- monoclinic Zn2Si3O8 (space group C2/m), H on the O site (site 1 of 4), substitution level 1/24: HISS theoretical widest gap in the density of states around EF 3.248 eV, theoretical energy of the lowest unoccupied state relative to the highest occupied state 2.289 eV, total spin moment per cell 1 μ_B, maximum atom-resolved spin moment 0.077 μ_B
- monoclinic MnFe2Pt8 (space group C2/m): LDA DOS near EF (about ±0.4 eV) 0.996 states/eV per atom, spin polarization P close to the Fermi level -6.45 %, maximum atom-resolved spin moment 3.621 μ_B
- tetragonal Co3Pt4Cu (space group P4/mmm), (110)-oriented surface, slab thickness = 5.7 Å: r2SCAN+rVV10 net magnetic moment μ 1.03 μ_B/atom
- hexagonal Sc3Au2CuZn3 (space group P-62m), (10-10)-oriented surface, slab thickness = 18.2 Å: HSE06 (remark: doubtful: it includes the strain energy of another functional's geometry) E_surf 1.59 J m-2